DFT results

r2SCAN run on C at the Σ3 (111)[1-10] symmetric tilt grain boundary in bcc W, interstitial, 2.87 solute atoms per nm² finished: shortest C-W contact = 2.14 angstrom, net Bader charge of the C solute atom = -1.64 e, dilation normal to the GB plane relative to the clean GB = 0.03 angstrom